[MS-B86bl] Cs2Lu2Bi2S (space group I4/mmm, #139): DOS near EF (about ±0.4 eV) = 0.266 states/eV per atom
[r2SCAN+SOC] LaRh6Se8 (space group R-3, #148), neutral Se_{Rh}, 30-atom supercell, referenced to the pure elements (remark: doubtful: it includes the strain energy of another functional's geometry): defect formation enthalpy ΔHf = 1.64 eV
[optB88-vdW] strontium orthostannate (space group Cmce, #64), Fe_{Sn}, substitution level 1/4: total spin magnetic moment of the cell = 2 Bohr magnetons, max. atomic spin moment ms = 1.684 Bohr magnetons
[PBEsol] Pt7Sb (space group Fm-3m), neutral Pt-on-Sb antisite, 32-atom cell: DOS near EF (about ±0.4 eV) = 1.188 states/eV per atom
[r²SCAN] AgBiSnS4 (space group Imma, #74), Ga_{Sn}, substitution level 1/4: substitutional energy = 0.34 eV
[HSE06] Ga3PSb2 (space group R3, #146), neutral O_{i}, 24-atom supercell, referenced to the pure elements (remark: doubtful: it includes the strain energy of another functional's geometry): defect formation enthalpy ΔHf = -1.88 eV
[HSE12s] Na6CdGe2 (space group C2/m, #12), (010) surface, 7.8 Å thick layer (remark: doubtful: it includes the strain energy of another functional's geometry): specific surface energy = 0.45 J m-2
[r²SCAN] cobalt dioxide, Pd_{Co} in a sheet, substitution level 1/12 (remark: doubtful): substitutional energy = 1.83 eV